DFT results

Q: What does mBJ give for CsKS (cesium potassium sulfide) (P4_2/mmc)?
A: The effective mass of electrons is 0.50 m_e.

Task: estimate the r2SCAN meta-GGA result for intermetallic Hf3Ag (P4/mmm).
Answer: electron-phonon resistivity at 300 K 44.6 micro-ohm cm

Q: What does MS0 give for intermetallic PtCuAl4 (R-3m)?
A: The DOS near EF (about ±0.2 eV) is 0.336 states/eV per atom.

In experiments on Nb2O5 (B, C2/c), the refractive index is 2.64 (at 632.8 nm).
Q: What does SOGGA11 give for niobium pentoxide (C2/m) (remark: doubtful: it relaxed to a cell whose proportions differ from the given one's by over 8%)?
A: The lowest zone-center optical phonon frequency (negative if imaginary) is 106.7 cm⁻¹, the relative permittivity εr (electronic contribution, averaged over directions) is 3.954 and the polarization-averaged long-wavelength refractive index is 1.988.

Q: What does PET-OMat-S (machine-learned potential) give for GaMg2PN4 (Pmn2_1)?
A: The V/N is 11.3 A^3/atom.

Task: estimate the HSE06 hybrid DFT result for NaGeSb (P63mc).
Answer: V/N 28.0 A^3/atom

In the lab, unstrained As2Te3 (amorphous) shows an optical gap of 0.82 eV (298 K, Tauc extrapolation, quadratic law, optical absorption).
Task: estimate the HISS result for rhombohedral arsenic telluride (-3% [0001] uniaxial strain).
Answer: calculated bandgap energy 0.44 eV

Q: What does PET-OMAD-S (machine-learned potential) give for MgLi2SnSe4 (magnesium lithium tin selenide) (I-4)?
A: The compression modulus is 31 GPa.

Q: What does SCAN+rVV10 give for chromium phosphide (Cmcm)?
A: The DOS near EF (about ±0.2 eV) is 0.864 states/eV per atom and the average electron speed at the Fermi level is 2.596 10⁵ m/s.

Task: estimate the HSE06+D3(BJ) result for ZrSnPtS6 (zirconium tin platinum sulfide) (P3m1) (under +2.25% shear between [1-100] and [0001]).
Answer: calculated lowest direct bandgap 1.830 eV, ΔE vs. the undeformed cell 0.566 meV atom⁻¹ and shear stress σs 0.386 GPa

Task: estimate the r2SCAN meta-GGA result for Bi2Mg4AsPO12 (Amm2) (at p = 3 GPa).
Answer: V/N 12.3 A^3/atom

Q: What does HSE06 hybrid DFT give for L1₂-ordered AgPt3?
A: The average electron speed at the Fermi level is 5.518 10⁵ m/s.